Computed values

Q: What does DFT-HSE06 give for tetragonal ZrHf$_{2}$N (P4/nmm)?
A: The near-Fermi-level density of states (DOS, window half-width ≈ 0.2 eV) is 0.399 states/eV per atom, the isotropic shear modulus μ (Hill approximation) is 96.90 GPa, the E$_{Hill}$ is 239.8 GPa, the elastic stiffness constant C$_{11}$ is 301.2 GPa, the elastic stiffness constant C$_{12}$ is 72.88 GPa and the elastic stiffness constant C$_{13}$ is 106.7 GPa.

Task: estimate the HISS result for orthorhombic ordered MnAl$_{1.5}$Ga$_{1.5}$ (Cmm2) (remark: doubtful: it includes the strain energy of another functional's geometry).
Answer: E − E(C222 ordering) 7.539 meV per atom